Computed values

With optB86b-vdW, we obtain for Ta substituting for Zr in orthorhombic ZrI2Cl (Ama2, No. 40) (1 in 8) (remark: doubtful) an electronic DOS in a window of about ±0.4 eV centered on the Fermi energy of 0.586 states/eV per atom.

Calculations on a neutral Ti antisite on the Pt site in hexagonal Ti2PtNiAl2 (P-6m2, No. 187) (36-atom cell) with r²SCAN yield an electronic DOS in a window of about ±0.4 eV centered on the Fermi energy of 0.734 states/eV per atom.

With optB88-vdW, we obtain for Cu substituting for Pd (site 2 of 4) in tetragonal Pd9AgSn2 (P4/mmm, No. 123) (1 in 18) an electronic DOS in a window of about ±0.4 eV centered on the Fermi energy of 0.667 states/eV per atom.

With HSE06+D3(BJ), we obtain for trigonal Hf3ZrSe3Te5 (P3m1, No. 156) an electronic DOS in a window of about ±0.4 eV centered on the Fermi energy of 0.129 states/eV per atom.

Calculations on a neutral O interstitial in tetragonal HfPt8 (I4/mmm, No. 139) (27-atom cell) with HSE06 yield an electronic DOS in a window of about ±0.4 eV centered on the Fermi energy of 0.699 states/eV per atom.

Calculations on W substituting for Ge in tetragonal Hf2Ge (I4/mcm, No. 140) (1 in 8) with GGA-PBEsol yield an electronic DOS in a window of about ±0.4 eV centered on the Fermi energy of 0.664 states/eV per atom.

Calculations on CaLa2Ir (R3m) with vdW-DF3-opt1 yield an electronic DOS in a window of about ±0.4 eV centered on the Fermi energy of 1.028 states/eV per atom.

With SCAN, we obtain for Pd3AuBi2Sb6 (R-3) an electronic DOS in a window of about ±0.4 eV centered on the Fermi energy of 0.379 states/eV per atom.

With rev-vdW-DF2, we obtain for trigonal HfPt3Se8 (P-3m1, No. 164) an electronic DOS in a window of about ±0.4 eV centered on the Fermi energy of 0.262 states/eV per atom.

With rev-vdW-DF2, we obtain for Sb substituting for S (site 3 of 5) in Sn4S5SeTe2 (Pm) (1 in 10) an electronic DOS in a window of about ±0.4 eV centered on the Fermi energy of 0.275 states/eV per atom.

Calculations on rhombohedral Nb2V3Fe (R-3m, No. 166) with LDA yield an electronic DOS in a window of about ±0.4 eV centered on the Fermi energy of 1.094 states/eV per atom.

With GGA-PBEsol, we obtain for Ga substituting for Al (5-fold site) in monoclinic Ti2CoCu3Al2 (Pm, No. 6) (1 in 8) an electronic DOS in a window of about ±0.4 eV centered on the Fermi energy of 0.689 states/eV per atom.